{"formula": "Y3PdNiCuSi3", "sg": "P-6", "case": "biaxially strained by +2.4% in the (0001) plane", "xc": "HISS", "D(E) averaged from about 0.2 eV below to about 0.2 eV above E_F [states/eV per atom]": 0.207, "elastic strain energy [meV atom⁻¹]": 10.62, "average in-plane stress (σ_xx + σ_yy)/2 (tensile > 0) [GPa]": 3.996}
{"formula": "V2WN3", "sg": "P3", "case": "biaxially strained by +2% in the (0001) plane", "xc": "r2SCAN", "D(E) averaged from about 0.4 eV below to about 0.4 eV above E_F [states/eV per atom]": 0.639, "elastic strain energy [meV atom⁻¹]": 15.46, "average in-plane stress (σ_xx + σ_yy)/2 (tensile > 0) [GPa]": 12.51}